DFT results

Crystal & Symmetry & Functional & Atomic volume [Å3/atom] \\
\hline
monoclinic Ca$_4$As$_7$P & Cm, no. 8 & MACE-MPA-0 (machine-learned potential) & 22.7 \\